Computed values

formula; symmetry; case; functional; remark; result
isolated neutral K–Zr diatomic system; -; spin-polarized (unrestricted), lowest state found; scalar-relativistic r2SCAN; -; "expectation value of the total spin-squared operator S² at r = 1.2 Å 8.76; expectation value of the total spin-squared operator S² at r = 1.3 Å 3.76; expectation value of the total spin-squared operator S² at r = 1.4 Å 3.87; expectation value of the total spin-squared operator S² at r = 1.5 Å 3.77; expectation value of the total spin-squared operator S² at r = 1.6 Å 3.77; expectation value of the total spin-squared operator S² at r = 1.8 Å 3.78"
adlayer of Cp on Si-terminated tetragonal WSi2(112); -; slab cell with a surface area of 1.24 nm²; rev-vdW-DF2; "the surface itself rearranges; a forced packing, past saturation"; "WF at 5.6 per nm² 4.05 eV; Δq_Bader per adsorbate (mean, negative for electron gain) at 5.6 nm⁻² -0.86 e; WF at 6.4 per nm² 3.88 eV; Δq_Bader per adsorbate (mean, negative for electron gain) at 6.4 nm⁻² -0.68 e"
bare Ru(0001); -; "Cl atom (in Cl4Ta; bonded to Ta, and to Ru of the surface; one of 3 alike) of the adsorbed product of the step TaCl5 → TaCl4* + Cl*, coverage 0.99 per nm²"; r2SCAN+rVV10; the product may have lower forms; "Cl-Ta bond distance 2.44 Å; Cl(adsorbate)-Ru(surface) bond distance 2.47 Å; height above the topmost non-hydrogen atom of the adsorbate-free surface 2.5 Å"
hydroxylated (-111)-oriented monoclinic HfO2 surface with 2.3 × 10¹⁴ terminal and 2.3 × 10¹⁴ bridging OH per cm²; -; "band of the bend of CH bonded to two C (mixed with the C-C stretch of CH bonded to two C; the 5th highest in wavenumber of 9 such; one mode per cell) at the reacting site after the step OH* + aniline → NHPh* + H2O, 1.3 nm² per periodic cell"; r2SCAN+rVV10; "such values missed their lab check in r2SCAN+rVV10; the product may have lower forms"; harmonic frequency ω 1094 1/cm
solid Hf(C5H4Me)2Cl2; -; 4 formula units per primitive unit cell of the Pnma molecular crystal; rev-vdW-DF2; this method missed its lab check on differences between like compounds; ΔE_ZPE (gas minus crystal) -3.6 kJ mol⁻¹
heavily doped InGaZnO4 (R3m) in which 3.1×10²¹ lanthanum atoms per cm³ replace 25% of the indium atoms; -; periodically doped crystal, Ga and Zn segregated by layer, neutral dopants, cell held at the pristine r2SCAN size and shape, no spin-orbit interaction; DFT-r2SCAN; not checked against measurements; "conduction band velocity normalized to the undoped band's at the level one electron per dopant would reach (corrected for the dopant array's band folding) 1.03; conduction-band spectral weight after unfolding, at the energy one electron per impurity atom would reach 89 %; La-derived fraction of the conduction band (CB) at the nominal Fermi level for one electron per impurity 0.9 %; projected weight of the undoped conduction band on the atom to be replaced, at the level one electron per dopant would reach 6.0 %"
amorphous indium-zinc oxide (1:3 In:Zn); -; "O atom (bonded to 1 In and 3 Zn; 2.87 Å from the defect) at an O vacancy holding one H (charge -1; as H on metal; the missing O was bonded to 3 In and 1 Zn; nearest metals In at 1.7 Å, Zn at 2.0 Å, Zn at 2.2 Å, Zn at 2.7 Å and Zn at 3.0 Å)"; LAK on r2SCAN geometries; "such values missed their lab check; a learned potential made the glass; it may ionize in a larger cell; metals trap two of the electrons, and in HSE06 such forms are almost never as stable as charge +1"; ¹⁷O C_Q 0.82 MHz
amorphous InGaZnO4; -; "H atom (of a hydroxyl; nearest O at 0.977 and 1.94 Å; its O has Zn at 2.03 Å (which has 4 O), In at 2.19 Å (5 O), Zn at 2.42 Å (5 O)) at interstitial H (charge +1; as a hydroxyl; nearest metals Ga at 2.3 Å, Zn at 2.5 Å, Zn at 2.5 Å, In at 2.6 Å and Zn at 2.7 Å)"; LAK on r2SCAN geometries; "such values missed their lab check, which had only other elements; a learned potential made the glass"; "NQCC C_Q for ²H 0.254 MHz; quadrupolar asymmetry 0.06"
Si2ON2; Cmc2_1, orthorhombic; Mg_i; DD-RSH-CAM; -; "d_min(Mg–O), q = +2 2.19 Å; d_min(Mg–O), q = 0 1.89 Å"
antiparallel bilayer of H-MoTe2 in AbA CbC stacking; -; anion positions in capital letters, lowest atomic plane first; r2SCAN+rVV10; not checked against measurements; "valence band edge E_v(K) relative to the vacuum above the top surface -5.074 eV; fraction of the VBM state localized on layer 1 from the bottom 50 %; fraction of the VBM state localized on layer 2 from the bottom 50 %; E_CBM at K w.r.t. the vacuum above the top surface -3.903 eV; CBM weight on layer 1 from the bottom 50 %; CBM weight on layer 2 from the bottom 50 %"
amorphous In-Ga-Zn oxide (In:Ga:Zn = 2:3:1); -; "O atom (bonded to 2 In and 2 Ga; 3.30 Å from the defect) at interstitial H (charge -1; as a hydroxyl; nearest metals Ga at 2.5 Å, In at 2.5 Å, Ga at 2.6 Å, Ga at 3.0 Å and Ga at 3.0 Å)"; LAK on r2SCAN geometries; "such values missed their lab check; a learned potential made the glass; it may ionize in a larger cell; metals trap two of the electrons, and in HSE06 such forms are almost never as stable as charge +1"; ¹⁷O C_Q 3.63 MHz
Si2H6 on mono-Cl-terminated Si(100)-(2×1), both dimer atoms carrying one Cl each; -; molecular adsorption, coverage 0.85 nm⁻²; RPBE-D3//r2SCAN+rVV10; "not checked against measurements; at best metastable, as a reacted form is lower in r2SCAN+rVV10"; adsorption energy (negative if bound) -0.22 eV